Simulation summary

| Formula | Symmetry | System | Theory | Remark | Highest-frequency Γ mode without LO–TO splitting [cm-1] | lab value |
|---|---|---|---|---|---|---|
| C | Fd$\bar{3}$m | uniaxially strained by +2.4% along [111] | r2SCAN+D4 | without LO-TO splitting | 1325 | unstrained C (diamond, Fd-3m): highest zone-centre phonon = 1332.3 cm⁻¹ (Raman) |
| ordered In$_{0.75}$Ga$_{0.25}$Bi | P$\bar{4}$m2 | - | DFT-r2SCAN | without LO-TO splitting | 177 | - |
| MgZn3Zr4Rh4 | I4mm | -2.4% uniaxial strain along [001], other dimensions held | PET-OMat-S (machine-learned potential) | without LO-TO splitting | 307 | - |
| Cl1 F2 Na3 | P$\bar{3}$m1 | - | SOGGA11 | without LO-TO splitting | 294 | - |
| As1 S3 Zn1 | C2/m | - | HSE06+D3(BJ) | without LO-TO splitting | 451 | - |
| ordered Sn$_{0.5}$Ge$_{0.25}$Si$_{0.25}$ | Pmm2 | - | GFN1-xTB (tight binding) | without LO-TO splitting | 345 | - |
| ordered In$_{0.75}$Al$_{0.25}$P$_{0.25}$As$_{0.75}$ | Pmm2 | under 2 GPa | DFT-r2SCAN | without LO-TO splitting | 395 | - |
| V2WTa2 | R-3m | - | DFT-PBEsol | without LO-TO splitting | 244 | - |
| CoPdAgIn | Pmmm | on the lattice of PtPdAgIn | MACE-MPA-0 (machine-learned potential) | without LO-TO splitting | 153 | - |
| ordered Zn$_{0.25}$Cd$_{0.75}$O | Pmmm | - | DFT-r2SCAN | without LO-TO splitting | 488 | - |
| In1 La1 | Cmcm | - | SG4 | without LO-TO splitting | 155 | - |
| Ag2SnSb | Fm-3m | - | DFT-HSE06 | without LO-TO splitting | 78 | - |
| Sc4 Se7 Sn1 | P$\bar{3}$m1 | - | r2SCAN+rVV10 | without LO-TO splitting | 289 | - |
| Cs1 S2 Sc1 | P6$_{3}$/mmc | uniaxial strain ∥ [1$\bar{1}$00]: -4.5%, transverse dimensions constant | DFT-r2SCAN | without LO-TO splitting | 384 | - |
| NbIrCoAl | F-43m | - | DFT-r2SCAN | without LO-TO splitting | 299 | - |
| In3Al2GaSb6 | P31m | - | DFT-PBEsol | without LO-TO splitting | 297 | - |
| O6 Ti2 Zr1 | Cm | under 7.5 GPa | DFT-PBEsol | without LO-TO splitting | 822 | - |
| ordered In$_{2}$Se$_{2.5}$S$_{0.5}$ | Pm | lattice fixed to that of Sc$_{4}$Se$_{5}$S | DFT-PBEsol | without LO-TO splitting | 311 | - |
| V5Mo3 | Pmm2 | - | DFT-PBEsol | without LO-TO splitting | 314 | - |
| Ge1 Hf3 O8 | Immm | - | DFT-PBEsol | without LO-TO splitting | 804 | - |
| InAlPAs | Pmm2 | +0.75% uniaxial strain along [001] | PET-MAD-S 1.6 (machine-learned potential) | without LO-TO splitting | 417 | - |
| S1 Se1 Zr1 | Pnma | - | PET-OMAD-S (machine-learned potential) | without LO-TO splitting | 308 | - |
| As1 Au2 O8 P1 | C2 | uniaxial strain ∥ [010]: +3.6%, transverse dimensions constant | DFT-PBEsol | without LO-TO splitting | 1006 | - |
| Al1 Mn1 | P4/mmm | - | DFT-r2SCAN | doubtful; without LO-TO splitting | 311 | - |
| Zr2Fe2Al | Immm | +1.5% uniaxial strain along [100] | HSE12 | without LO-TO splitting | 327 | - |
| Mo3 Pb1 | Pm$\bar{3}$n | - | WC | without LO-TO splitting | 215 | - |
| Ag1 S1 Se1 Y1 | R3m | - | PBEsol+D3(BJ)+SOC | without LO-TO splitting | 249 | - |
| Br1 H1 I1 Y1 | P6$_{3}$mc | under 2 GPa | r2SCAN+D3(BJ) | without LO-TO splitting | 1067 | - |
| Cu1 La2 Li1 Si2 | P$\bar{6}$m2 | - | DFT-PBEsol | without LO-TO splitting | 467 | - |
| CsAuAlF6 | C2 | - | DFT-HSE06 | without LO-TO splitting | 644 | - |
| Pd1 Sn1 | P6$_{3}$/mmc | - | DFT-PBEsol | without LO-TO splitting | 221 | - |
| ordered Ba$_{2}$Si$_{0.5}$Ge$_{0.5}$ | R$\bar{3}$m | - | DFT (LDA) | without LO-TO splitting | 192 | - |